Computed values

* a Ge dangling bond (backed by three Ge) with added OH near the interface of HfO2 on Ge(001), 0.6 Å into the Ge from interface 2, the lower (001) face of Ge against HfO2: TASK (remark: one site in one model; shallow levels aren't counted; a lower structure may be missing; the passivant also bonds to other atoms; a nearby site is lower; a lower state of another sort isn't counted; its depth differs with its charge) stable charge across the gap of Ge 0.00 e
* H_i close to the Ge(001)–GeO₂ boundary, 0.1 Å into the Ge from interface 2, bonded to 1 O at charge +1, bonded to 1 O at charge -1: r²SCAN (remark: one site in one model; shallow levels aren't counted) stable charge across the gap of Ge 1 e